gaseous Al(CH3)3, 10 Pa in 100 Pa of N2
functional: unimolecular rate theory on ωB97M-V//PBE0-D3(BJ)
remark: this method missed its lab check on main-group rates
log₁₀ k_uni,tot (s⁻¹), upper bound for one-step decomposition at T = 100 °C: -32.1
log₁₀ k_uni,tot (s⁻¹), upper bound for one-step decomposition at T = 200 °C: -21.6
log₁₀ k_uni,tot (s⁻¹), upper bound for one-step decomposition at T = 300 °C: -14.8
log₁₀ k_uni,tot (s⁻¹), upper bound for one-step decomposition at T = 400 °C: -10.0
conservative (lower-bound) decomposition temperature, total one-step unimolecular rate of 0.01 s⁻¹: 675 °C

gaseous cyclo[C(CH(CH3)2)CH2CH2CH(CH3)CH2CH], at 10 Pa with 100 Pa N2 as the bath gas
functional: unimolecular rate theory on ωB97M(2)//PBE0-D3(BJ)
remark: the same calculation in ωB97M-V missed its lab check on main-group rates; faster routes may be missing
log₁₀ k_uni,tot (s⁻¹), upper bound for one-step decomposition at T = 100 °C: -24.4
log₁₀ k_uni,tot (s⁻¹), upper bound for one-step decomposition at T = 200 °C: -15.8
log₁₀ k_uni,tot (s⁻¹), upper bound for one-step decomposition at T = 300 °C: -9.7
log₁₀ k_uni,tot (s⁻¹), upper bound for one-step decomposition at T = 400 °C: -5.4
conservative (lower-bound) decomposition temperature, total one-step unimolecular rate of 0.01 s⁻¹: 505 °C

gaseous Cu(hfac)(vtms), 10 Pa in 100 Pa of N2, hfac: hexafluoroacetylacetonate, vtms: vinyltrimethylsilane, SiC5H12
functional: unimolecular rate theory on CCSD(T)//PBE0-D3(BJ)
remark: the same calculation in ωB97M-V missed its lab check on main-group rates
log₁₀ k_uni,tot (s⁻¹), upper bound for one-step decomposition at T = 100 °C: -6.9
log₁₀ k_uni,tot (s⁻¹), upper bound for one-step decomposition at T = 200 °C: -1.3
log₁₀ k_uni,tot (s⁻¹), upper bound for one-step decomposition at T = 300 °C: 2.4
log₁₀ k_uni,tot (s⁻¹), upper bound for one-step decomposition at T = 400 °C: 5.0
conservative (lower-bound) decomposition temperature, total one-step unimolecular rate of 0.01 s⁻¹: 185 °C

gaseous Zr(N(CH3)2)4, at 10 Pa with 100 Pa N2 as the bath gas
functional: unimolecular rate theory on PBE0-D3(BJ)
remark: the same calculation in ωB97M-V missed its lab check on main-group rates
log₁₀ k_uni,tot (s⁻¹), upper bound for one-step decomposition at T = 100 °C: -12.9
log₁₀ k_uni,tot (s⁻¹), upper bound for one-step decomposition at T = 200 °C: -6.7
log₁₀ k_uni,tot (s⁻¹), upper bound for one-step decomposition at T = 300 °C: -2.3
log₁₀ k_uni,tot (s⁻¹), upper bound for one-step decomposition at T = 400 °C: 0.8
conservative (lower-bound) decomposition temperature, total one-step unimolecular rate of 0.01 s⁻¹: 310 °C

gaseous TiCl4, at 10 Pa with 100 Pa N2 as the bath gas
functional: unimolecular rate theory on CCSD(T)//PBE0-D3(BJ)
remark: the same calculation in ωB97M-V missed its lab check on main-group rates
log₁₀ k_uni,tot (s⁻¹), upper bound for one-step decomposition at T = 100 °C: -35.1
log₁₀ k_uni,tot (s⁻¹), upper bound for one-step decomposition at T = 200 °C: -24.4
log₁₀ k_uni,tot (s⁻¹), upper bound for one-step decomposition at T = 300 °C: -17.6
log₁₀ k_uni,tot (s⁻¹), upper bound for one-step decomposition at T = 400 °C: -13.0

gaseous Nb(N(CH3)2)5, at 10 Pa with 100 Pa N2 as the bath gas
functional: unimolecular rate theory on PBE0-D3(BJ)
remark: the same calculation in ωB97M-V missed its lab check on main-group rates
log₁₀ k_uni,tot (s⁻¹), upper bound for one-step decomposition at T = 100 °C: -3.1
log₁₀ k_uni,tot (s⁻¹), upper bound for one-step decomposition at T = 200 °C: 0.4
log₁₀ k_uni,tot (s⁻¹), upper bound for one-step decomposition at T = 300 °C: 2.9
log₁₀ k_uni,tot (s⁻¹), upper bound for one-step decomposition at T = 400 °C: 5.1
conservative (lower-bound) decomposition temperature, total one-step unimolecular rate of 0.01 s⁻¹: 125 °C

gaseous ZrI3, at 10 Pa with 100 Pa N2 as the bath gas
functional: unimolecular rate theory on r²SCAN-D4//PBE0-D3(BJ)
remark: the same calculation in ωB97M-V missed its lab check on main-group rates; a ground state's spin is unsure
log₁₀ k_uni,tot (s⁻¹), upper bound for one-step decomposition at T = 100 °C: -35.5
log₁₀ k_uni,tot (s⁻¹), upper bound for one-step decomposition at T = 200 °C: -25.4
log₁₀ k_uni,tot (s⁻¹), upper bound for one-step decomposition at T = 300 °C: -18.8
log₁₀ k_uni,tot (s⁻¹), upper bound for one-step decomposition at T = 400 °C: -14.3

gaseous CF4, 10 Pa in 100 Pa of N2
functional: unimolecular rate theory on ωB97M-V//PBE0-D3(BJ)
remark: this method missed its lab check on main-group rates
log₁₀ k_uni,tot (s⁻¹), upper bound for one-step decomposition at T = 100 °C: -59.5
log₁₀ k_uni,tot (s⁻¹), upper bound for one-step decomposition at T = 200 °C: -43.7
log₁₀ k_uni,tot (s⁻¹), upper bound for one-step decomposition at T = 300 °C: -33.5
log₁₀ k_uni,tot (s⁻¹), upper bound for one-step decomposition at T = 400 °C: -26.4

gaseous Rh(EtCp)(cod), 10 Pa in 100 Pa of N2, cod: 1,5-cyclooctadiene
functional: unimolecular rate theory on PBE0-D3(BJ)
remark: the same calculation in ωB97M-V missed its lab check on main-group rates; faster routes may be missing; the fastest channel needs a change of spin, so may be far slower
log₁₀ k_uni,tot (s⁻¹), upper bound for one-step decomposition at T = 100 °C: -25.3
log₁₀ k_uni,tot (s⁻¹), upper bound for one-step decomposition at T = 200 °C: -16.2
log₁₀ k_uni,tot (s⁻¹), upper bound for one-step decomposition at T = 300 °C: -10.0
log₁₀ k_uni,tot (s⁻¹), upper bound for one-step decomposition at T = 400 °C: -5.5
conservative (lower-bound) decomposition temperature, total one-step unimolecular rate of 0.01 s⁻¹: 505 °C

gaseous MoO2I2, 10 Pa in 100 Pa of N2
functional: unimolecular rate theory on r²SCAN-D4//PBE0-D3(BJ)
remark: the same calculation in ωB97M-V missed its lab check on main-group rates
log₁₀ k_uni,tot (s⁻¹), upper bound for one-step decomposition at T = 100 °C: -24.7
log₁₀ k_uni,tot (s⁻¹), upper bound for one-step decomposition at T = 200 °C: -16.6
log₁₀ k_uni,tot (s⁻¹), upper bound for one-step decomposition at T = 300 °C: -11.4
log₁₀ k_uni,tot (s⁻¹), upper bound for one-step decomposition at T = 400 °C: -7.8
conservative (lower-bound) decomposition temperature, total one-step unimolecular rate of 0.01 s⁻¹: 685 °C

gaseous Al(CH3)F2, at 10 Pa with 100 Pa N2 as the bath gas
functional: unimolecular rate theory on CCSD(T)//PBE0-D3(BJ)
remark: the same calculation in ωB97M-V missed its lab check on main-group rates
log₁₀ k_uni,tot (s⁻¹), upper bound for one-step decomposition at T = 100 °C: -31.9
log₁₀ k_uni,tot (s⁻¹), upper bound for one-step decomposition at T = 200 °C: -21.5
log₁₀ k_uni,tot (s⁻¹), upper bound for one-step decomposition at T = 300 °C: -14.9
log₁₀ k_uni,tot (s⁻¹), upper bound for one-step decomposition at T = 400 °C: -10.3
conservative (lower-bound) decomposition temperature, total one-step unimolecular rate of 0.01 s⁻¹: 755 °C

gaseous Al(CH3)BrCl, 10 Pa in 100 Pa of N2
functional: unimolecular rate theory on CCSD(T)//PBE0-D3(BJ)
remark: the same calculation in ωB97M-V missed its lab check on main-group rates
log₁₀ k_uni,tot (s⁻¹), upper bound for one-step decomposition at T = 100 °C: -30.5
log₁₀ k_uni,tot (s⁻¹), upper bound for one-step decomposition at T = 200 °C: -20.4
log₁₀ k_uni,tot (s⁻¹), upper bound for one-step decomposition at T = 300 °C: -13.9
log₁₀ k_uni,tot (s⁻¹), upper bound for one-step decomposition at T = 400 °C: -9.6
conservative (lower-bound) decomposition temperature, total one-step unimolecular rate of 0.01 s⁻¹: 720 °C

gaseous MoF6, 10 Pa in 100 Pa of N2
functional: unimolecular rate theory on ωB97M(2)//PBE0-D3(BJ)
remark: the same calculation in ωB97M-V missed its lab check on main-group rates
log₁₀ k_uni,tot (s⁻¹), upper bound for one-step decomposition at T = 100 °C: -32.2
log₁₀ k_uni,tot (s⁻¹), upper bound for one-step decomposition at T = 200 °C: -21.4
log₁₀ k_uni,tot (s⁻¹), upper bound for one-step decomposition at T = 300 °C: -14.5
log₁₀ k_uni,tot (s⁻¹), upper bound for one-step decomposition at T = 400 °C: -9.6
conservative (lower-bound) decomposition temperature, total one-step unimolecular rate of 0.01 s⁻¹: 685 °C

gaseous AlH2(iPr-amd), 10 Pa in 100 Pa of N2, iPr-amd: N,N'-diisopropylacetamidinate
functional: unimolecular rate theory on ωB97M-V//PBE0-D3(BJ)
remark: this method missed its lab check on main-group rates
log₁₀ k_uni,tot (s⁻¹), upper bound for one-step decomposition at T = 100 °C: -18.8
log₁₀ k_uni,tot (s⁻¹), upper bound for one-step decomposition at T = 200 °C: -12.1
log₁₀ k_uni,tot (s⁻¹), upper bound for one-step decomposition at T = 300 °C: -7.8
log₁₀ k_uni,tot (s⁻¹), upper bound for one-step decomposition at T = 400 °C: -4.6
conservative (lower-bound) decomposition temperature, total one-step unimolecular rate of 0.01 s⁻¹: 500 °C

gaseous Si(CH3)3(N(C(CH3)(NCH3))(CH3)), 10 Pa in 100 Pa of N2
functional: unimolecular rate theory on ωB97M(2)//PBE0-D3(BJ)
remark: the same calculation in ωB97M-V missed its lab check on main-group rates; faster routes may be missing
log₁₀ k_uni,tot (s⁻¹), upper bound for one-step decomposition at T = 100 °C: -25.3
log₁₀ k_uni,tot (s⁻¹), upper bound for one-step decomposition at T = 200 °C: -16.9
log₁₀ k_uni,tot (s⁻¹), upper bound for one-step decomposition at T = 300 °C: -10.8
log₁₀ k_uni,tot (s⁻¹), upper bound for one-step decomposition at T = 400 °C: -6.3
conservative (lower-bound) decomposition temperature, total one-step unimolecular rate of 0.01 s⁻¹: 530 °C

gaseous Al(EtCp), at 10 Pa with 100 Pa N2 as the bath gas
functional: unimolecular rate theory on ωB97M-V//PBE0-D3(BJ)
remark: this method missed its lab check on main-group rates
log₁₀ k_uni,tot (s⁻¹), upper bound for one-step decomposition at T = 100 °C: -23.2
log₁₀ k_uni,tot (s⁻¹), upper bound for one-step decomposition at T = 200 °C: -14.4
log₁₀ k_uni,tot (s⁻¹), upper bound for one-step decomposition at T = 300 °C: -8.8
log₁₀ k_uni,tot (s⁻¹), upper bound for one-step decomposition at T = 400 °C: -4.8
conservative (lower-bound) decomposition temperature, total one-step unimolecular rate of 0.01 s⁻¹: 505 °C

gaseous CH3C(CH2)CCH, at 10 Pa with 100 Pa N2 as the bath gas
functional: unimolecular rate theory on PBE0-D3(BJ)
remark: the same calculation in ωB97M-V missed its lab check on main-group rates; faster routes may be missing
log₁₀ k_uni,tot (s⁻¹), upper bound for one-step decomposition at T = 100 °C: -31.8
log₁₀ k_uni,tot (s⁻¹), upper bound for one-step decomposition at T = 200 °C: -21.1
log₁₀ k_uni,tot (s⁻¹), upper bound for one-step decomposition at T = 300 °C: -14.1
log₁₀ k_uni,tot (s⁻¹), upper bound for one-step decomposition at T = 400 °C: -9.2
conservative (lower-bound) decomposition temperature, total one-step unimolecular rate of 0.01 s⁻¹: 635 °C

gaseous RhCl(PF3)2, at 10 Pa with 100 Pa N2 as the bath gas
functional: unimolecular rate theory on PBE0-D3(BJ)
remark: the same calculation in ωB97M-V missed its lab check on main-group rates; faster routes may be missing
log₁₀ k_uni,tot (s⁻¹), upper bound for one-step decomposition at T = 100 °C: -10.6
log₁₀ k_uni,tot (s⁻¹), upper bound for one-step decomposition at T = 200 °C: -4.3
log₁₀ k_uni,tot (s⁻¹), upper bound for one-step decomposition at T = 300 °C: -0.1
log₁₀ k_uni,tot (s⁻¹), upper bound for one-step decomposition at T = 400 °C: 2.8
conservative (lower-bound) decomposition temperature, total one-step unimolecular rate of 0.01 s⁻¹: 250 °C

gaseous CH3C(CH2)NC(CH3)NCCH2, 10 Pa in 100 Pa of N2
functional: unimolecular rate theory on ωB97M-V//PBE0-D3(BJ)
remark: this method missed its lab check on main-group rates; faster routes may be missing
log₁₀ k_uni,tot (s⁻¹), upper bound for one-step decomposition at T = 100 °C: -14.1
log₁₀ k_uni,tot (s⁻¹), upper bound for one-step decomposition at T = 200 °C: -6.9
log₁₀ k_uni,tot (s⁻¹), upper bound for one-step decomposition at T = 300 °C: -2.3
log₁₀ k_uni,tot (s⁻¹), upper bound for one-step decomposition at T = 400 °C: 1.0
conservative (lower-bound) decomposition temperature, total one-step unimolecular rate of 0.01 s⁻¹: 305 °C

gaseous SiFI3, at 10 Pa with 100 Pa N2 as the bath gas
functional: unimolecular rate theory on ωB97M-V//PBE0-D3(BJ)
remark: this method missed its lab check on main-group rates
log₁₀ k_uni,tot (s⁻¹), upper bound for one-step decomposition at T = 100 °C: -23.0
log₁₀ k_uni,tot (s⁻¹), upper bound for one-step decomposition at T = 200 °C: -15.2
log₁₀ k_uni,tot (s⁻¹), upper bound for one-step decomposition at T = 300 °C: -10.3
log₁₀ k_uni,tot (s⁻¹), upper bound for one-step decomposition at T = 400 °C: -6.9
conservative (lower-bound) decomposition temperature, total one-step unimolecular rate of 0.01 s⁻¹: 635 °C

gaseous SiI4, at 10 Pa with 100 Pa N2 as the bath gas
functional: unimolecular rate theory on ωB97M-V//PBE0-D3(BJ)
remark: this method missed its lab check on main-group rates
log₁₀ k_uni,tot (s⁻¹), upper bound for one-step decomposition at T = 100 °C: -20.2
log₁₀ k_uni,tot (s⁻¹), upper bound for one-step decomposition at T = 200 °C: -13.0
log₁₀ k_uni,tot (s⁻¹), upper bound for one-step decomposition at T = 300 °C: -8.5
log₁₀ k_uni,tot (s⁻¹), upper bound for one-step decomposition at T = 400 °C: -5.4
conservative (lower-bound) decomposition temperature, total one-step unimolecular rate of 0.01 s⁻¹: 565 °C

gaseous WOI, at 10 Pa with 100 Pa N2 as the bath gas
functional: unimolecular rate theory on PBE0-D3(BJ)
remark: the same calculation in ωB97M-V missed its lab check on main-group rates; spin-orbit coupling is treated only roughly; a ground state's spin is unsure
log₁₀ k_uni,tot (s⁻¹), upper bound for one-step decomposition at T = 100 °C: -35.5
log₁₀ k_uni,tot (s⁻¹), upper bound for one-step decomposition at T = 200 °C: -26.0
log₁₀ k_uni,tot (s⁻¹), upper bound for one-step decomposition at T = 300 °C: -19.9
log₁₀ k_uni,tot (s⁻¹), upper bound for one-step decomposition at T = 400 °C: -15.6

gaseous WF5, at 10 Pa with 100 Pa N2 as the bath gas
functional: unimolecular rate theory on r²SCAN-D4//PBE0-D3(BJ)
remark: the same calculation in ωB97M-V missed its lab check on main-group rates
log₁₀ k_uni,tot (s⁻¹), upper bound for one-step decomposition at T = 100 °C: -49.7
log₁₀ k_uni,tot (s⁻¹), upper bound for one-step decomposition at T = 200 °C: -35.8
log₁₀ k_uni,tot (s⁻¹), upper bound for one-step decomposition at T = 300 °C: -26.7
log₁₀ k_uni,tot (s⁻¹), upper bound for one-step decomposition at T = 400 °C: -20.3

gaseous SiH3OCH(CH2N(CH3)2)(CH3), at 10 Pa with 100 Pa N2 as the bath gas
functional: unimolecular rate theory on r²SCAN-D4//PBE0-D3(BJ)
remark: the same calculation in ωB97M-V missed its lab check on main-group rates; faster routes may be missing
log₁₀ k_uni,tot (s⁻¹), upper bound for one-step decomposition at T = 100 °C: -19.6
log₁₀ k_uni,tot (s⁻¹), upper bound for one-step decomposition at T = 200 °C: -11.0
log₁₀ k_uni,tot (s⁻¹), upper bound for one-step decomposition at T = 300 °C: -5.3
log₁₀ k_uni,tot (s⁻¹), upper bound for one-step decomposition at T = 400 °C: -1.2
conservative (lower-bound) decomposition temperature, total one-step unimolecular rate of 0.01 s⁻¹: 380 °C